First-principles data

1. Hf3PtS3Se5 in P3m1: r²SCAN hole conductivity effective mass (directional harmonic mean) 0.287 m_e